Simulation summary

With one-shot HSE06 on r2SCAN+rVV10 orbitals and geometries, we obtain for a vacuum-separated Hf₀.₅Zr₀.₅O₂ (110) slab containing 8 cation planes and constructed from the non-centrosymmetric orthorhombic structure (space group Pca2_1) (P ∥ c, alternating Hf/Zr planes, 1 NH₃(ads)/37 Å² on each face) (remark: not checked against measurements) a surface energy (mean of both faces, relative to the crystal and free NH3 at 0 K) of 0.97 J/m2, an energy relative to the bulk monoclinic (P21/c) phase and free NH3 at 0 K of 345.4 meV per cation, an energy of the crystal that it was cut from relative to the bulk monoclinic (P21/c) phase of 66.7 meV per cation and an energy change from the bare film (per NH3 taken up, negative if favorable) of -1.429 eV.

Calculations on a free-standing (110) film of 4 cation layers cut from rutile (P42/mnm) TiO2 (2×1 cell, with 4 H2O taken up on each face per 38 Å² cell) with PBEsol on r2SCAN+rVV10 geometries (remark: the same calculation in r2SCAN+rVV10 missed its lab check) yield a surface energy (mean of both faces, relative to the crystal and free H2O at 0 K) of -0.84 J/m2 and an energy change from the bare film (per H2O taken up, negative if favorable) of -0.812 eV.

Calculations on a vacuum-separated ZrO₂ (100) slab containing 6 cation planes and constructed from the non-centrosymmetric orthorhombic structure (space group Pca2_1) (polar c axis, +1.5% in-plane biaxial strain, unpassivated) with PBEsol in Quantum ESPRESSO on r2SCAN+rVV10 geometries (remark: not checked against measurements; it may have no barrier to the lower form; only metastable) yield a surface energy (mean of both faces, relative to the equally strained crystal) of 1.46 J/m2.

With PBEsol on r2SCAN+rVV10 geometries, we obtain for a vacuum-separated HfO₂ (111) slab containing 8 cation planes and constructed from the non-centrosymmetric orthorhombic structure (space group Pca2_1) (P along c, 1 F⁻ adsorbed on the P+ surface and 1 F substituting for O on the P− surface per 45 Å²) (remark: not checked against measurements) a surface energy (mean of both faces, relative to the crystal and free HF and H2O at 0 K) of 0.85 J/m2, an energy relative to the bulk monoclinic (P21/c) phase and free HF and H2O at 0 K of 208.3 meV per cation, an energy of the crystal that it was cut from relative to the bulk monoclinic (P21/c) phase of 60.0 meV per cation, an energy change from the bare film (per pair of charges put on the faces, taking up HF and giving off H2O, negative if favorable) of -3.844 eV and a vacuum level at the polarization's positive face minus that at its negative face of 0.76 eV.

Calculations on a free-standing (11-20) film of 10 cation layers cut from wurtzite (P63mc) ZnO (with 3 HF taken up on each face per 29 Å² cell) with r2SCAN on r2SCAN+rVV10 geometries (remark: not checked against measurements) yield a surface energy (mean of both faces, relative to the crystal and free HF at 0 K) of -1.24 J/m2, an energy relative to the bulk wurtzite (P63mc) phase and free HF at 0 K of -224.4 meV per cation and an energy change from the bare film (per HF taken up, negative if favorable) of -1.453 eV.

With r2SCAN on r2SCAN+rVV10 geometries, we obtain for an unsupported slab model of β-Ga₂O₃(2̄01) built from 6 cation layers of the C2/m crystal (indexed with a = 12.2 Å, b = 3.0 Å, c = 5.8 Å, (2×1) slab, each surface with 2 adsorbed NH₃ per 45 Å²) (remark: not checked against measurements) a surface energy (mean of both faces, relative to the crystal and free NH3 at 0 K) of 0.23 J/m2, an energy relative to the bulk β (C2/m) phase and free NH3 at 0 K of 52.6 meV per cation and an energy change from the bare film (per NH3 taken up, negative if favorable) of -1.196 eV.

Calculations on an unsupported 6-cation-layer slab model of the rutile (P42/mnm) SnO₂ (101) surface (clean slab with optimized in-plane lattice vectors, areas as cleaved) with r2SCAN on r2SCAN+rVV10 geometries (remark: not checked against measurements) yield a surface energy (mean of both faces) of 1.70 J/m2, an energy relative to the bulk rutile (P42/mnm) phase of 482.0 meV per cation and a magnitude of the difference between its faces' vacuum levels of 0.00 eV.

With r2SCAN+rVV10//rev-vdW-DF2, we obtain for PtSi (011) [Pnma] (outer planes as cut: Si2/Pt2/Pt2/Si2 at depths of 0.0/0.9/1.2/2.1 Å, axes: 5.7 × 3.6 × 6.0 Å) (remark: not checked against measurements) a surface energy of 1.51 J/m2.

With RPBE//rev-vdW-DF2, we obtain for the (10-11) surface of Pd2Si [P-62m] (outer planes as cut: Pd/Pd/Pd/Pd at depths of 0.0/0.5/0.8/1.1 Å) (remark: not checked against measurements) a surface energy (at mid-range chemical potentials) of 1.57 J/m2.

Measurements on Pb (Fm-3m) find a mean surface energy of 0.56 J/m² (generally measured just below melting point). With r2SCAN+rVV10 on rescaled PBEsol geometries, we obtain for Pb (111) [Fm3̄m] (assuming the surface does not reconstruct) (remark: not checked against measurements) a surface energy of 0.47 J/m2.

Calculations on Ru (101̄2) [P6₃/mmc] (miscut from (101̄1), no reconstruction, short first interlayer spacing on the terrace, second-lowest-energy step-edge termination (PBEsol), minimum coordination number 7 at Ru) with PBEsol (remark: not checked against measurements) yield a surface energy of 3.62 J/m2.

With r2SCAN+rVV10 on rescaled PBEsol geometries, we obtain for Al₃Sc (132) (L12 structure, unreconstructed, vicinal to (111), second lowest-energy edge termination in PBEsol at midway chemical potentials, whose least coordinated atom is Al with 6 neighbours, with 0.33 fewer Sc atoms per period than the crystal and its terraces would have) (remark: not checked against measurements) a surface energy (chemical potentials midway between the pure elements' limits) of 1.84 J/m2.

With RPBE//rev-vdW-DF2, we obtain for CuAl (201) [C2/m] (outer planes as cut: AlCu/Al/Al/Al2Cu at depths of 0.0/0.1/0.8/1.6 Å, axes: 12.1 × 4.1 × 6.9 Å) (remark: not checked against measurements) a surface energy (at mid-range chemical potentials) of 1.46 J/m2.

Calculations on a (110)-cut slab of B1-AlN (Fm-3m) with 12 cationic layers and vacuum on both sides (clean slab) with one-shot HSE06 on r2SCAN+rVV10 orbitals and geometries (remark: not checked against measurements) yield a surface energy (mean of both faces) of 3.53 J/m2, an energy relative to the bulk wurtzite (P63mc) phase of 735.8 meV per cation and an energy of the crystal that it was cut from relative to the bulk wurtzite (P63mc) phase of 314.4 meV per cation.

Calculations on Pt₂Si (101) [I4/mmm] (outer planes as cut: Pt/Si/Pt/Pt at depths of 0.0/0.8/1.7/3.3 Å, axes: 4.0 × 4.0 × 6.0 Å) with optB88-vdW//rev-vdW-DF2 (remark: not checked against measurements) yield a surface energy of 1.41 J/m2.

Calculations on CoSi₂ (100) [Fm3̄m] (outer planes as cut: Co/Si2/Co/Si2 at depths of 0.0/1.3/2.7/4.0 Å) with optB88-vdW//rev-vdW-DF2 (remark: not checked against measurements) yield a surface energy (at mid-range chemical potentials) of 2.73 J/m2.

With optB88-vdW//rev-vdW-DF2, we obtain for ScSi (110) [Cmcm] (outer planes as cut: Sc/Si/Si/Sc at depths of 0.0/1.0/1.6/2.7 Å, axes: 4.0 × 9.9 × 3.7 Å) (remark: not checked against measurements) a surface energy of 1.95 J/m2.

Calculations on HfSi (201) [Pnma] (outer planes as cut: HfSi/Hf/Hf/HfSi at depths of 0.0/0.6/0.7/1.3 Å, axes: 6.9 × 3.8 × 5.2 Å) with r2SCAN+rVV10//rev-vdW-DF2 (remark: not checked against measurements) yield a surface energy (at mid-range chemical potentials) of 2.96 J/m2.

As measured, W (Im-3m) has a mean surface energy of 2.9 J/m² (crystal-vapor). Calculations on the (310) surface of W [Im-3m] (unreconstructed, vicinal to (110)) with r2SCAN+rVV10 on rescaled PBEsol geometries (remark: not checked against measurements) yield a surface energy of 4.43 J/m2.

With rev-vdW-DF2, we obtain for Mo₅Si₃ (110) [I4/mcm] (outer planes as cut: Mo2/Si/Mo2/Mo2Si2 at depths of 0.0/0.1/1.0/2.4 Å, axes: 9.7 × 9.7 × 4.9 Å) (remark: not checked against measurements) a surface energy (at mid-range chemical potentials) of 3.02 J/m2, a surface energy (Si-poor limit) of 2.98 J/m2 and a surface energy (Si-rich limit) of 3.06 J/m2.

With RPBE//rev-vdW-DF2, we obtain for NbAl₃ (211) [I4/mmm] (outer planes as cut: Al/Nb/Al/Al at depths of 0.0/0.4/0.8/1.3 Å, axes: 3.8 × 3.8 × 8.6 Å) (remark: not checked against measurements) a surface energy (at mid-range chemical potentials) of 1.98 J/m2.

Calculations on a (0001) slab in vacuum with 10 cation layers cleaved from bulk wurtzite GaN (space group P6_3mc) (2×2 surface unit cell, area 35 Å², 3 F⁻ added to the positively charged face and an equal number of H⁺ to the negatively charged face) with r2SCAN+rVV10 (remark: not checked against measurements) yield a surface energy (mean of both faces, relative to the crystal and free HF at 0 K) of 0.26 J/m2, an energy relative to the bulk wurtzite (P63mc) phase and free HF at 0 K of 28.1 meV per cation and an energy change from the bare film (per pair of charges put on the faces, taking up HF, negative if favorable) of -4.839 eV.